Calculated properties

rev-vdW-DF2 run on monoclinic C3ClN [P21/m, monoclinic], at a pressure of 1.5 GPa finished: volume per atom = 15.4 A^3/atom
rVV10 run on C8Br8O2Te2 [P-1] (remark: without LO-TO splitting) finished: highest-frequency Γ mode without LO–TO splitting = 1570 cm-1
r²SCAN run on GeSe [P63/mmc], -1.2% biaxial strain in the (10-10) plane finished: c-axis lattice parameter = 6.967 Å, density = 5.637 g/cm^3, mean nearest-neighbour distance = 2.813 Å, shortest Se nearest-neighbour distance = 2.813 Å, first-shell Se bond distance (max.) = 2.842 Å, εzz (z normal to the (10-10) plane) = 1.155 %; vs observed: unstrained GeSe (orthorhombic, Pnma): density 5.52 g/cm³
r²SCAN run on orthorhombic Ta5Rh [Cmmm, orthorhombic], +3% [100] uniaxial strain finished: unit cell dimension a = 3.375 Å, length of lattice vector b = 13.52 Å, c-axis lattice parameter = 4.550 Å, density = 16.11 g/cm^3, mean nearest-neighbour distance = 2.795 Å, shortest Ta nearest-neighbour distance = 2.775 Å